[PET-OMAD-S (machine-learned potential)] Ta6GaSb [Pm-3], neutral Ta monovacancy, 32-site supercell, all Δμ = 0 relative to the elemental phases: ΔE_f = 2.3 eV
[LDA] Pb2ClF5 [I4mm] (remark: doubtful: it includes the strain energy of another functional's geometry): excess enthalpy over a mechanical mixture of Fm-3m PbF3 and Fm-3m PbCl3 = -9.887 meV/atom